Computed values

* Sc2SrF8 (space group C2/m): DFT-HSE06 calculated least direct gap 8.19 eV, calculated band gap with spin-orbit coupling 8.10 eV
* CuRb4Ge2O7 (space group P-1): DFT-HSE06 calculated least direct gap 3.94 eV
* Sn2PtRuTa2 (space group I-42d): DFT-HSE06 calculated least direct gap 1.56 eV, calculated band gap with spin-orbit coupling 1.39 eV, calculated least direct gap with spin-orbit coupling 1.50 eV
* Ag2CeSrBr8 (space group P-1): DFT-HSE06 calculated least direct gap 1.52 eV, calculated band gap with spin-orbit coupling 1.45 eV
* PuY2K3Se6 (space group C2/m): DFT-HSE06 calculated least direct gap 2.77 eV
* Bi2FeGaO6 (space group P1): DFT-HSE06 calculated least direct gap 3.26 eV, calculated band gap with spin-orbit coupling 3.01 eV
* ULa2Tl3Se6 (space group C2/m): r2SCAN+rVV10 calculated least direct gap 0.86 eV, calculated band gap with spin-orbit coupling 0.73 eV
* IrBaK2O5 (space group Immm): DFT-HSE06 calculated least direct gap 2.02 eV